Calculated properties

1. outward diffusion of H at the Al(111) surface, 2.0 H atoms/nm², from its most stable site 2.15 to 4.3 Å deep to that up to 2.15 Å deep: r2SCAN+rVV10 on rescaled rev-vdW-DF2 geometries ZPE-uncorrected overall barrier 0.38 eV
2. amorphous In-Ga-Zn oxide (In:Ga:Zn = 4:2:3), O atom (bonded to 1 In, 1 Ga and 1 Zn at 1.79 to 2.05 Å), defect-free, quenched sample 2: HSE06 on r2SCAN geometries (remark: such values missed their lab check; a learned potential made the glass; the sign means little, as η is near 1) ¹⁷O NMR quadrupolar coupling parameter C_Q -3.71 MHz
3. wurtzite ZnO (P63mc), Y on Zn's site, charge +1, no free-carrier scattering, 1e20 defects/cm³: r2SCAN + T-matrix and Boltzmann transport (remark: this method missed its lab check on dopants that give free carriers; the defect's scattering is probably a little low) average phonon-defect scattering rate at 1.5 THz due to force-constant changes only 73 ns⁻¹, average phonon-defect scattering rate at 2 THz due to force-constant changes only 49 ns⁻¹, average phonon-defect scattering rate at 3 THz due to force-constant changes only 39 ns⁻¹, average phonon-defect scattering rate at 4 THz due to force-constant changes only 20 ns⁻¹
4. gaseous GeF3I, name: trifluoroiodogermane: PBE0-D3(BJ)//ωB97X-D3(BJ) (remark: not checked against measurements; probably a little low, as the bonds to iodine come out too short) EA (vertical) 0.76 eV, VDE of the anion 3.52 eV
5. H-loss channel forming TaF2⁻ in DEA to gaseous TaHF2: PBE0-D3(BJ)//ωB97X-D3(BJ) (remark: not checked against measurements; a ground state's spin is unsure) thermochemical threshold E_th(0 K) 1.85 eV
6. subsurface interstitial Cl under the Al-terminated Al3Ta(110) surface, 1.4 Cl atoms/nm², most stable site 2.15 to 5 Å deep: rev-vdW-DF2 (remark: this method missed its lab check on pure metals; metastable, as a structure with a displaced host atom lies over 1 eV lower) Cl absorption energy relative to gas-phase HCl − ½ H2 (negative = exothermic) 5.12 eV, energy relative to adsorbed Cl 6.71 eV
7. InPd5As (P4/mmm), r2SCAN structure: r2SCAN Fermi velocity averaged over the Fermi surface 7.10 ×10⁵ m/s
8. monoclinic zirconium(IV) oxide (P21/c), Si_Zr, charge 0, C1 symmetry, local vibrational mode: the 3rd highest of 3: PBEsol at r2SCAN's lattice (remark: its lab check passed, but had no case like this; the structure may be metastable in r2SCAN; may lie within the host's longitudinal optical band) ν_harm 804 cm⁻¹